Calculations on an O monovacancy in La(CO$_3$)F (lanthanum fluorocarbonate) [P$\bar{6}$2m] (Wyckoff position 3g (0.42, 0, 0.5)) with HSE06 (remark: The perfect crystal gains by a distortion that a defect or a carrier set off in another calculation, so it is probably unstable at 0 K, and these numbers are for the undistorted form) yield a (-/2-) thermodynamic transition level above the valence band edge of 5.97 eV and a (-/2-) thermodynamic transition level below the conduction band edge of 0.87 eV.
Calculations on a complex of Ti on the Mo site and Cl on the S site in 2H-molybdenum disulfide [P6$_3$/mmc] with HSE06 yield a (0/-) thermodynamic transition level above the valence band edge of 0.15 eV and a (0/-) thermodynamic transition level below the conduction band edge of 1.29 eV.
With r2SCAN with HSE06 band edges, we obtain for S on the P site in IrPTe [Pbca] a (+/0) thermodynamic transition level above the valence band edge of 1.28 eV and a (+/0) thermodynamic transition level below the conduction band edge of 0.25 eV.
With r2SCAN with HSE06 band edges, we obtain for beryllium at the boron position in KZn2(BO3)Cl2 [R32] (remark: further charges may be stable) a (0/-) thermodynamic transition level above the valence band edge of 2.09 eV and a (0/-) thermodynamic transition level below the conduction band edge of 3.50 eV.
Calculations on Mg on the Cu site in CuYCaTeSe$_2$ [Cmcm] with HSE06 yield a (+/0) thermodynamic transition level above the valence band edge of 1.42 eV and a (+/0) thermodynamic transition level below the conduction band edge of 0.04 eV.
With HSE06, we obtain for a complex of a B monovacancy and Be on the B site in BN (boron nitride) [F$\bar{4}$3m] (remark: Be_B–v_B(-3) may not be converged; Be_B–v_B can rearrange into a lower defect) a (2-/3-) thermodynamic transition level above the valence band edge of 3.37 eV and a (2-/3-) thermodynamic transition level below the conduction band edge of 2.43 eV.
Calculations on Cl on the O site in Ti$_5$Pb$_5$O$_{14}$ [P1] (position 1a, x/a = 0.42, y/b = 0.78, z/c = 0.89) with DD-RSH-CAM (remark: further charges may be stable) yield a (+/0) thermodynamic transition level above the valence band edge of 0.54 eV and a (+/0) thermodynamic transition level below the conduction band edge of 1.32 eV.
With HSE06, we obtain for Fe on the Nb site in rhombohedral lithium niobate [R3c] (remark: further charges may be stable) a (3-/4-) thermodynamic transition level above the valence band edge of 4.79 eV and a (3-/4-) thermodynamic transition level below the conduction band edge of 0.33 eV.
With r2SCAN with HSE06 band edges, we obtain for Cl on S's site in RbPt2S3 [R-3m] a (+/0) thermodynamic transition level above the valence band edge of 1.19 eV, a (+/0) thermodynamic transition level below the conduction band edge of 0.98 eV, a (0/-) thermodynamic transition level above the valence band edge of 1.84 eV and a (0/-) thermodynamic transition level below the conduction band edge of 0.33 eV.
Calculations on a H interstitial defect in orthorhombic perovskite strontium stannate [Pnma] with r2SCAN with HSE06 band edges yield a (+/0) thermodynamic transition level above the valence band edge of 3.51 eV and a (+/0) thermodynamic transition level below the conduction band edge of 0.02 eV.
With HSE06, we obtain for a complex of S on the O site and Nb on the Hf site in monoclinic hafnium oxide [P2$_1$/c] (remark: Nb_Hf–S_O(+7) may not be converged; a level of Nb_Hf–S_O may be missing) a (7+/5+) thermodynamic transition level above the valence band edge of 0.63 eV and a (7+/5+) thermodynamic transition level below the conduction band edge of 5.06 eV.
With HSE06, we obtain for F on the O site in perovskite GaYO$_3$ (8d: 0.2, 0.55, 0.7) (remark: further charges may be stable) a (+/-) thermodynamic transition level above the valence band edge of 5.68 eV and a (+/-) thermodynamic transition level below the conduction band edge of 0.13 eV.
With r2SCAN with HSE06 band edges, we obtain for N on O's site in BeO [P42/mnm] a (+/0) thermodynamic transition level above the valence band edge of 1.38 eV, a (+/0) thermodynamic transition level below the conduction band edge of 7.76 eV, a (0/-) thermodynamic transition level above the valence band edge of 3.06 eV and a (0/-) thermodynamic transition level below the conduction band edge of 6.08 eV.
Calculations on As on the Se site in GeIrSe [P2$_1$] (position 2a, x/a = 0.15, y/b = 0.75, z/c = 0.62) with r2SCAN with HSE06 band edges yield a (0/-) thermodynamic transition level above the valence band edge of 0.01 eV and a (0/-) thermodynamic transition level below the conduction band edge of 1.34 eV.
Calculations on Zn on the Ga site in inverse spinel magnesium gallate [Imma] (Wyckoff 4e, x = 0, y = 0.25, z = 0.63) with r2SCAN with HSE06 band edges (remark: further charges may be stable) yield a (0/-) thermodynamic transition level above the valence band edge of 1.53 eV and a (0/-) thermodynamic transition level below the conduction band edge of 3.02 eV.
Calculations on Te vacancy in Cd4TeSe3 [P-43m] with r2SCAN+rVV10 with HSE06 band edges yield a (2+/0) thermodynamic transition level above the valence band edge of 0.74 eV and a (2+/0) thermodynamic transition level below the conduction band edge of 0.66 eV.
With r2SCAN with HSE06 band edges, we obtain for an O monovacancy in Cu$_2$Sr$_4$O$_7$ [P2$_1$/c] (Wyckoff 4e, x = 0.0, y = 0.51, z = 0.77) (remark: further charges may be stable) a (+/0) thermodynamic transition level above the valence band edge of 1.28 eV and a (+/0) thermodynamic transition level below the conduction band edge of 0.89 eV.
With HSE06, we obtain for a W monovacancy in WLi$_4$O$_5$ [P$\bar{1}$] a (-/2-) thermodynamic transition level above the valence band edge of 2.90 eV, a (-/2-) thermodynamic transition level below the conduction band edge of 2.16 eV, a (2-/5-) thermodynamic transition level above the valence band edge of 3.69 eV, a (2-/5-) thermodynamic transition level below the conduction band edge of 1.37 eV, a (5-/6-) thermodynamic transition level above the valence band edge of 4.17 eV and a (5-/6-) thermodynamic transition level below the conduction band edge of 0.89 eV.
With HSE06, we obtain for Co on Mg's site in Mg3WN4 [Pmn21] (site 4b at 0.25 0.33 0.5) a (+/0) thermodynamic transition level above the valence band edge of 0.99 eV, a (+/0) thermodynamic transition level below the conduction band edge of 3.84 eV, a (0/-) thermodynamic transition level above the valence band edge of 4.02 eV and a (0/-) thermodynamic transition level below the conduction band edge of 0.80 eV.
With HSE06, we obtain for a Te-on-Cd antisite in ordered Mg$_{0.125}$Cd$_{0.875}$Te [F$\bar{4}$3m] (4b position, fractional coordinates 0.5, 0.5, 0.5) (remark: further charges may be stable) a (2+/+) thermodynamic transition level above the valence band edge of 0.25 eV, a (2+/+) thermodynamic transition level below the conduction band edge of 1.51 eV, a (+/0) thermodynamic transition level above the valence band edge of 0.57 eV, a (+/0) thermodynamic transition level below the conduction band edge of 1.19 eV, a (0/2-) thermodynamic transition level above the valence band edge of 1.53 eV and a (0/2-) thermodynamic transition level below the conduction band edge of 0.23 eV.
Calculations on a Cu monovacancy in HgCu$_2$SiTe$_3$S [Cm] with r2SCAN+rVV10 with HSE06 band edges yield a (0/-) thermodynamic transition level above the valence band edge of 0.02 eV and a (0/-) thermodynamic transition level below the conduction band edge of 0.77 eV.
With HSE06, we obtain for a Se self-interstitial in wurtzite cadmium selenide a (2+/+) thermodynamic transition level above the valence band edge of 0.18 eV, a (2+/+) thermodynamic transition level below the conduction band edge of 1.40 eV, a (+/0) thermodynamic transition level above the valence band edge of 0.50 eV and a (+/0) thermodynamic transition level below the conduction band edge of 1.09 eV.
Calculations on interstitial Ti in PbTi3O7 [P21/m] with DD-RSH-CAM yield a (4+/3+) thermodynamic transition level above the valence band edge of 2.75 eV and a (4+/3+) thermodynamic transition level below the conduction band edge of 1.27 eV.
With HSE06, we obtain for an O monovacancy in Sm(IO$_3$)$_3$ (samarium iodate) [P2$_1$/c] (Wyckoff 4e, x = 0.23, y = 0.21, z = 0.83) (remark: further charges may be stable; 4f levels left out) a (2+/+) thermodynamic transition level above the valence band edge of 1.79 eV, a (2+/+) thermodynamic transition level below the conduction band edge of 3.20 eV, a (+/0) thermodynamic transition level above the valence band edge of 2.05 eV and a (+/0) thermodynamic transition level below the conduction band edge of 2.94 eV.